CaNiAsN (P4/nmm) by DFT-r2SCAN (remark: metallic, and in good metals electrons carry most of the heat) → electronic thermal conductivity from the Wiedemann–Franz law at room temperature 18 W/(m K), ratio of bulk to shear moduli (K/G) 1.87, v$_{l}$ 6.05 km/s, transverse speed of sound 3.38 km/s, mean sound velocity v$_{m}$ 3.76 km/s, Debye temperature T$_{D}$ 457 K, κ$_{L}$,min 1.2 W/(m K)